DFT results

With DFT-HSE06, we obtain for ZrIr2Zn [P4/mmm] (+0.75% biaxial strain in the (110) plane) a volume of 16 Å³ per atom.